DFT results

gaseous Ca(OH)2, name: dihydroxocalcium
functional: ωB97X-D3(BJ)
Ca–O distance (center to ligand): 2.040 Å
bond angle ∠(O–Ca–O): 179 °